First-principles data

Calculations on the product complex of the gas-phase ligand exchange WF6 + Al(N(CH3)2)3 → W(N(CH3)2)F5 + Al(N(CH3)2)2F (singlet) with PW6B95-D3(BJ)//ωB97X-D3(BJ) (remark: not checked against measurements) yield a ΔH(298 K) relative to separated reactants of -165.0 kJ mol⁻¹.
With PW6B95-D3(BJ)//ωB97X-D3(BJ), we obtain for the reactant complex (RC) of the silylation RhCl(PF3)2(g) + SiH2Cl2(g) → Rh(SiHCl2)(PF3)2(g) + HCl(g) (singlet) (remark: not checked against measurements) a ΔH(298 K) relative to separated reactants of -81.2 kJ mol⁻¹.
Calculations on the product complex of the gas-phase silylation Cu(iPr-amd) + SiH4 → Cu(SiH3) + HiPr-amd (singlet; HiPr-amd: N,N'-diisopropylacetamidine, iPr-amd: N,N'-diisopropylacetamidinate) with PBE0-D3(BJ)//ωB97X-D3(BJ) (remark: not checked against measurements) yield a ΔH(298 K) relative to separated reactants of -166.5 kJ mol⁻¹.
Calculations on the exit-channel complex of the gas-phase Co(CH2CHCH2)(CO)3 + Si2H6 → CoH(CO)3 + CH2CHCH2SiH2SiH3 ligand exchange (singlet) with PBE0-D3(BJ)//ωB97X-D3(BJ) (remark: not checked against measurements) yield a ΔH(298 K) relative to separated reactants of -24.3 kJ mol⁻¹.
Calculations on the exit-channel complex of the gas-phase RhCl3 + Al(C2H5)3 → Rh(C2H5)Cl2 + Al(C2H5)2Cl ligand exchange (singlet) with r²SCAN-D4//ωB97X-D3(BJ) (remark: not checked against measurements; a ground state's spin is unsure) yield a ΔH(298 K) relative to separated reactants of -418.6 kJ mol⁻¹.
Calculations on the exit-channel complex of the gas-phase TaBr5 + Zn(C2H5)2 → Ta(C2H5)Br4 + Zn(C2H5)Br ligand exchange (singlet) with r²SCAN-D4//ωB97X-D3(BJ) (remark: not checked against measurements) yield a ΔH(298 K) relative to separated reactants of -104.8 kJ mol⁻¹.
Calculations on the reactant-side complex (gas-phase ligand exchange, TaF5 + SiH2I2 → TaF4I + SiH2FI) (singlet) with PBE0-D3(BJ)//ωB97X-D3(BJ) (remark: not checked against measurements) yield a ΔH(298 K) relative to separated reactants of -24.4 kJ mol⁻¹.
Calculations on an intermediate of the gas-phase ligand exchange Ru(C2H5)Cp(CO)2 + Al(CH3)3 → Ru(CH3)Cp(CO)2 + Al(C2H5)(CH3)2 (singlet, with both the old and the new bonds) with r²SCAN-D4//ωB97X-D3(BJ) (remark: not checked against measurements) yield a ΔH(298 K) relative to separated reactants of 100.4 kJ mol⁻¹.
Calculations on the reactant complex (RC) of the oxidative addition RhCl(PF3)2(g) + CH3CH2I(g) → Rh(C2H5)ClI(PF3)2(g) (singlet) with PW6B95-D3(BJ)//ωB97X-D3(BJ) (remark: not checked against measurements) yield a ΔH(298 K) relative to separated reactants of -104.8 kJ mol⁻¹.
Calculations on the reactant complex of the gas-phase ligand exchange SiH2Cl2 + AlH3 → SiH3Cl + AlH2Cl (singlet) with PW6B95-D3(BJ)//ωB97X-D3(BJ) (remark: not checked against measurements) yield a ΔH(298 K) relative to separated reactants of -36.4 kJ mol⁻¹.
Calculations on the product complex of the gas-phase protolysis MoH2Cp2 + N2H4 → MoH2(NH2NH)Cp + CpH (singlet) with r²SCAN-D4//ωB97X-D3(BJ) (remark: not checked against measurements) yield a ΔH(298 K) relative to separated reactants of 69.2 kJ mol⁻¹.
Calculations on an intermediate complex in the ligand exchange Nb(CH3O)5 + SiH2Cl2 → Nb(CH3O)4Cl + SiH2ClOCH3 in the gas phase (singlet, with both the old and the new bonds) with PBE0-D3(BJ)//ωB97X-D3(BJ) (remark: not checked against measurements) yield a ΔH(298 K) relative to separated reactants of -38.2 kJ mol⁻¹.